r2SCAN run on Co2Rh (C2/m) finished: mean Bader charge (Co) = 0.18 e, mean Bader charge (Rh) = -0.36 e